DFT results

* SrSn2Te3 (space group P-3m1), (11-20) slab, 6.8 Å film: HISS calculated E_gap 0.64 eV
* CuSn2GaO4 (space group C2/m), (100) slab, 11.3 Å film: DFT-HSE06 ionization potential 5.06 eV
* PtPdTe3Se (space group P3m1), ultrathin sheet, 2 layers: r2SCAN+D3(BJ) D(E) averaged from about 0.2 eV below to about 0.2 eV above E_F 0.450 states/eV per atom
* BiSb2GaTe6 (space group Cm), ultrathin sheet, 1 layer: PBEsol+D3(BJ) calculated direct gap E_g,dir 0.533 eV
* ordered Cs0.5Rb0.5CdSb (space group P-3m1), Ge_Sb, 1 in 8: DFT (LDA) (remark: doubtful: it includes the strain energy of another functional's geometry) energy of substitution 1.35 eV
* Ti8ZnSb2 (space group C2/m): DFT-PBEsol lowest zone-center optical phonon frequency (negative if imaginary) 85.16 1/cm
* delafossite AgAlO2 (space group R-3m), Cu_Al, 1 in 7: DFT-HSE06 calculated electronic gap between occupied and empty levels 1.764 eV, total spin moment per cell 2 Bohr magnetons, maximum local spin moment 0.976 Bohr magnetons
* Sn2Si5C4Ge3 (space group P1), neutral Si vacancy (site 2 of 5), 28-atom cell: MS0 D(E) averaged from about 0.4 eV below to about 0.4 eV above E_F 0.112 states/eV per atom
* Al3PAs2 (space group I-4m2): DFT-HSE06 calculated maximum bandgap in the neighbourhood of the Fermi energy 2.124 eV, calculated electronic gap between occupied and empty levels 2.124 eV
* BiAs3 (space group R-3m), (0001) slab, 7.3 Å film: WC (remark: doubtful) D(E) averaged from about 0.2 eV below to about 0.2 eV above E_F 0.203 states/eV per atom
* ordered AlSb0.75P0.25 (space group P-43m), neutral P_Al, 32-atom cell: evGW0@r2SCAN calculated maximum bandgap in the neighbourhood of the Fermi energy 0.734 eV, calculated electronic gap between occupied and empty levels 0.734 eV
* CaTlTeI, Br_I in a sheet, 1 in 9: DFT (LDA) calculated maximum bandgap in the neighbourhood of the Fermi energy 2.341 eV, calculated electronic gap between occupied and empty levels 2.341 eV
* YSc3CNS2 (space group C2/m): DFT (LDA) D(E) averaged from about 0.4 eV below to about 0.4 eV above E_F 0.259 states/eV per atom
* MoNiAu2 (space group P4mm), (110) slab, 7.8 Å film: DFT-PBEsol E_vac − E_F 4.88 eV
* Y4InSe2S (space group I4/mmm): HSEsol incompressibility 79 GPa
* CrMnSb2O8 (space group Cmmm), (100) slab, 9.6 Å film: DFT-r2SCAN (remark: not the ground state) E_surf 1.74 J/m²